Computed values

| Compound | Symmetry | Case | Functional | Remark | Result | measured |
|---|---|---|---|---|---|---|
| iron monoboride | Cmcm | - | hybrid DFT (HSE06) | - | calculated band gap Eg 0.00 eV | FeB (Pnma): band gap 0 eV (a metal, no gap) |
| SrMoF6 | I4/m | (110) face, 13.0 Å film | BEEF-vdW | - | calculated band gap Eg 0.00 eV | - |
| TiNi4Cu3 | I4/mmm | (100) face, 7.3 Å film | hybrid DFT (HSE06) | - | calculated band gap Eg 0.00 eV | - |
| VMoFe2 | P4/mmm | (110) face, 5.8 Å film | DFT-PBEsol | doubtful | DOS near EF (about ±0.2 eV) 1.192 states/eV per atom; DOS spin polarization near EF -25.30 %; largest local magnetic moment (spin contribution) 1.174 Bohr magnetons | - |
| RaNaAgSiS4 | C2 | - | HSE12s | - | strong optical absorption onset E_onset at 10 μm⁻¹ 4.316 eV; reflectance (589 nm) 15.89 %; optical constant n at 589 nm 2.326; 589 nm extinction coefficient 0.000; optical constant n at 193 nm 2.693; 193 nm extinction coefficient 1.474 | - |
| potassium dichromate | C2/c | vanadium at the chromium position, 1 in 8 | hybrid DFT (HSE06) | - | ΔE_sub -1.30 eV | - |
| LiMnO2 | Fddd | Ag substituting for Li, 1 in 8 | optPBE-vdW | doubtful: it includes the strain energy of another functional's geometry | ΔE_sub 4.78 eV | - |
| BaSiP2O8 | C2/m | molybdenum at the silicon position (Mo_Si), 1 in 4 | vdW-DF2 | - | total magnetic moment per cell 2 Bohr magnetons; largest local magnetic moment (spin contribution) 1.522 Bohr magnetons | - |
| Sn5Ge9 | Cm | neutral Sn vacancy (site 2 of 5), 42-atom cell | DFT (r2SCAN) | - | DOS near EF (about ±0.4 eV) 0.209 states/eV per atom | - |
| Fe6Ni8AlGa | Cmmm | - | DFT (r2SCAN) | - | magnetic moment 1.39 μB per atom | - |
| CaPt2AlGe | P4/nmm | (100) face, 4.1 Å film | hybrid DFT (HSE06) | - | calculated band gap Eg 0.00 eV | - |
| Ba2NiB2O6 | C2/m | (010) face, 7.9 Å film | DFT (r2SCAN) | - | surface energy γ 1.02 J/m² | - |
| Na3Cu3P2Se4S4 | P1 | - | PBEsol+D3 | - | effective mass of electrons 0.27 m0 | - |
| ordered PbS0.2Se0.4Te0.4 | Immm | (001) face, 11.0 Å film | GW (G₀W₀@r2SCAN) | - | calculated smallest direct gap 0.689 eV | - |
| TaMoS3Se | R3m | arsenic at the selenium position (As_Se), 1 in 4 | rVV10 | - | DOS near EF (about ±0.4 eV) 0.603 states/eV per atom | - |
| TiTaNbRu3 | P4mm | (110) face, 4.3 Å film | vdW-DF2 | - | WF 4.15 eV | - |
| K2CdO2 | Pbcn | cesium at the potassium position (Cs_K), 1 in 16 | hybrid DFT (HSE06) | - | calculated largest spacing between adjacent energy levels near the Fermi level 2.687 eV; calculated highest occupied to lowest unoccupied eigenvalue gap 2.687 eV | - |
| CoGa2 | Fm-3m | - | SCAN | - | DOS near EF (about ±0.4 eV) 0.606 states/eV per atom | - |
| MgSb2P2O10 | P1 | - | hybrid DFT (HSE06) | - | lattice parameter along the a axis 5.407 Å; lattice parameter b 5.431 Å; c lattice constant 8.035 Å | - |
| cadmium iodide | P-3m1 | atomically thin sheet, 1 layer | DFT (LDA) | - | electron affinity χ 4.15 eV | - |
| Ra2YMoO6 | Fm-3m | (110) face, 8.9 Å film | r2SCAN+rVV10 | - | WF 2.94 eV | - |
| MgIr4 | - | film with its surfaces parallel to the (110) planes, about 13 Å thick ({210} on the underlying cubic axes), with Cu for the outermost Ir | hybrid DFT (HSE06) | - | DOS near EF (about ±0.2 eV) 0.516 states/eV per atom | - |
| TaMoS3Te | P2/m | - | DFT (LDA) | - | calculated band gap Eg 0.00 eV | - |
| Mg3RuRh2Sn3 | P-62m | (10-10) face, 19.5 Å film | HISS | doubtful: it includes the strain energy of another functional's geometry | surface energy γ 1.37 J/m² | - |